Simulation summary

Task: estimate the LDA result for a (100) slab of Mn2CaGe2 (No. 139) (3.9 Å film).
Answer: mean density of states in a window of roughly ±0.2 eV centred on EF 0.967 states/eV per atom, electron spin polarization in an energy window around EF -36.53 % and largest on-site spin moment 3.472 Bohr magnetons

Q: What does PET-OMat-S (machine-learned potential) give for an isolated sheet of Al3BN4?
A: The highest Γ-point phonon frequency of the simulation cell is 1026 cm^-1.